Computed values

With ωB97M-V//r²SCAN+rVV10, we obtain for bis(hexafluoroacetylacetonato)copper adsorbed on methyl-functionalized amorphous SiO2 (model of SiOCH) with 2.8 Si-CH3/nm² and 1.4 OH/nm² (A = 2.90 nm² per cell) (remark: not checked against measurements; one patch of a glass that a learned potential made; the slab may have a lower form) an adsorption energy of the intact molecule, negative when bound of -1.34 eV.
Calculations on the reaction Ru(dmpd)* + H2 → RuH* + Hdmpd on amorphous HfO2 surface with 6.7 OH per nm², after ligand-exchange chemisorption O-H* + Ru(dmpd)2 → O-Ru(dmpd)* + Hdmpd (A = 1.19 nm² per cell) with r²SCAN+rVV10 (remark: not checked against measurements; one patch of a glass that a learned potential made; the precursor's own reaction is doubtful; the reference surface relaxed to a lower form) yield an apparent activation energy relative to the separated reactants of -0.03 eV and a reaction energy from the separated reactants to the adsorbed products of -0.22 eV.
Calculations on the reaction Al(iBu)3 → Al(iBu)2* + iBu* (Al(iBu)3 = triisobutylaluminium) on bare Cu(111) (1.48 nm² cell, gas at 10 Pa) with transition-state theory on optB88-vdW//r²SCAN+rVV10 (remark: r2SCAN+rVV10 missed its lab check on sticking probabilities) yield a log10 of the rate constant from the adsorbed state in s⁻¹ at 250 °C of 9.8.
Calculations on the reaction Ru(tmm)(CO)3 → RuC6H6O2* + CO* (Ru(tmm)(CO)3 = tricarbonyl(trimethylenemethane)ruthenium) on Mo(110)-(2×1)-O (0.5 ML, threefold hollow sites) (1.12 nm² supercell, gas pressure 10 Pa) with transition-state theory on optB88-vdW//r²SCAN+rVV10 (remark: r2SCAN+rVV10 missed its lab check on sticking probabilities; a lower, reacted state exists; with estimated vibrations) yield a log10 of the rate constant from the adsorbed state in s⁻¹ at 250 °C of 10.6.
Calculations on the reaction C6H6N* + H2O → aniline + OH* at a full inhibitor layer of aniline (bound by aniline + OH* → C6H6N* + H2O; 3.8 per nm²) on disordered RuO2 layer on Ru(0001), with 3.8 OH per nm² (a model of ruthenium's native oxide) (A = 1.57 nm² per cell) with r²SCAN+rVV10 (remark: this method missed its lab check on layers' densities and losses; one patch of a glass that a learned potential made) yield a reaction energy from the separated reactants to the adsorbed products of -0.17 eV and a reaction energy to the fully separated products, referenced to the separated reactants of 0.74 eV.
With HSE06-D3(BJ)//r²SCAN+rVV10, we obtain for MoCl5 adsorbed on a full inhibitor layer of aniline (bound by aniline → aniline*; 0.9 per nm²) on a-Al2O3 with 7.2 F/nm² (A = 1.11 nm² per cell) (remark: not checked against measurements; includes a rearrangement of the surface; one patch of a glass that a learned potential made; the slab has a lower form) an adsorption energy of the intact molecule, negative when bound of -1.13 eV.
Calculations on the reaction Ru(tmm)(CO)3 → Ru(tmm)(CO)2* + CO* (Ru(tmm)(CO)3 = tricarbonyl(trimethylenemethane)ruthenium) at a full inhibitor layer of (3-aminopropyl)triethoxysilane (bound by APTES → SiC9H22NO3* + ½ H2; 1.3 per nm²), less one molecule per cell, on bare Ru(0001) surface (A = 1.57 nm² per cell) with rev-vdW-DF2//r²SCAN+rVV10 (remark: not checked against measurements; from a constrained structure, not a true saddle) yield an apparent activation energy relative to the separated reactants of -3.41 eV and a change in transition-state energy due to the inhibitor (inhibited − uninhibited, most favorable site on each) of -0.07 eV.
Calculations on a full inhibitor layer of bis(dimethylamino)dimethylsilane (bound by SiMe2(NMe2)2 + H* → SiC4H12N* + C2H7N) on wurtzite CoO(0001) with 5.7 bridging OH per nm² (a model of native cobalt oxide) (inhibitor coverage 2.8 nm⁻² (molecules), 1.40 nm² cell) with r²SCAN+rVV10 (remark: this form may be reached only by further steps) yield a HOMO level of the slab relative to vacuum of -3.26 eV and a conduction band minimum of the slab relative to vacuum of -2.26 eV.
Calculations on the reaction [C4H9S]* + AlHMe2 → Me* + [C4H9S]AlHMe (AlHMe2 = hydridodimethylaluminium) at a full inhibitor layer of butanethiol (bound by BuSH → C4H9S* + ½ H2; 5.6 per nm²) on bare TiN(100) surface (A = 1.78 nm² per cell) with rev-vdW-DF2//r²SCAN+rVV10 (remark: not checked against measurements; other bonds change too; the reference layer relaxed to a lower form) yield a reaction energy to the fully separated products, referenced to the separated reactants of 1.16 eV.
Calculations on the reaction Mo(CO)6 → Mo(CO)6* (between the inhibitors) at a full inhibitor layer of (dimethylamino)dimethyl(octyl)silane (bound by SiMe2(nOct)(NMe2) → SiC11H26N* + CH3*; 1.3 per nm²) on bare W(110) surface (1.48 nm² supercell, gas pressure 10 Pa) with transition-state theory on rev-vdW-DF2//r²SCAN+rVV10 (remark: not checked against measurements; from a constrained structure, not a true saddle; the inhibitors move aside, over an unknown barrier; the top may be a constrained point on the way into the layer; with estimated vibrations) yield a base-10 logarithm of the per-site net rate in s⁻¹ at 150 °C, assuming no competing reactions of -3.0, a base-10 logarithm of the per-site net rate in s⁻¹ at 250 °C, assuming no competing reactions of -2.5 and a base-10 logarithm of the per-site net rate in s⁻¹ at 350 °C, assuming no competing reactions of -2.2.
With transition-state theory on ωB97M-V//r²SCAN+rVV10, we obtain for the reaction Ru(tmm)(CO)3 → Ru(tmm)(CO)2* + CO (Ru(tmm)(CO)3 = tricarbonyl(trimethylenemethane)ruthenium) on Si(100)-(2×1) with one Si–NH2 and one Si–H per dimer and all Si–NH2 sites along the same edge of the row (1.18 nm² supercell, gas pressure 10 Pa) (remark: not checked against measurements) a −kB d ln k_des/d(1/T) of the gaseous product at 250 °C of 0.11 eV and a log10 of the first-order rate constant for desorption of the gaseous product in s⁻¹ at 250 °C of 12.8.
With transition-state theory on rev-vdW-DF2//r²SCAN+rVV10, we obtain for the reaction [C4H10O3Si]H* + MoCl5 → [C4H10O3Si]MoCl4* + HCl at a full inhibitor layer of butyltrihydroxysilane (bound by Si(nBu)(OH)3 + NH2* → SiC4H11O3* + NH3; 3.4 per nm²) on amorphous Si3N4 with 4.3 NH2 and 4.3 NH per nm² (1.16 nm² cell, gas at 10 Pa) (remark: not checked against measurements; from a constrained structure, not a true saddle; its edge-sharing tetrahedra may be unusually reactive; its electronic state is in doubt; one patch of a glass that a learned potential made; the slab has a lower form; with estimated vibrations) a base-10 logarithm of the per-site net rate in s⁻¹ at 250 °C, assuming no competing reactions of -6.5, a base-10 logarithm of the per-site net rate in s⁻¹ at 400 °C, assuming no competing reactions of -5.5 and a base-10 logarithm of the per-site net rate in s⁻¹ at 550 °C, assuming no competing reactions of -4.9.
With transition-state theory on r²SCAN+rVV10, we obtain for the reaction Ta(NMe2)5 → Ta(NMe2)4* + NMe2* (Ta(NMe2)5 = pentakis(dimethylamido)tantalum) at a full inhibitor layer of bis(dimethylamino)dimethylsilane (bound by SiMe2(NMe2)2 → SiC4H12N* + C2H6N*; 1.3 per nm²) on bare cubic TaN(100), distorted (1.54 nm² supercell, gas pressure 10 Pa) (remark: not checked against measurements; a product has no bond to the surface, and might desorb; from a constrained structure, not a true saddle; its electronic state is in doubt; the ideal slab's distortion is peculiar to this cell; the product can fall back, so it assumes a further step that takes 1 s; with estimated vibrations) a base-10 logarithm of the per-site net rate in s⁻¹ at 150 °C, assuming no competing reactions of -13.3, a base-10 logarithm of the per-site net rate in s⁻¹ at 250 °C, assuming no competing reactions of -14.1 and a base-10 logarithm of the per-site net rate in s⁻¹ at 350 °C, assuming no competing reactions of -14.6.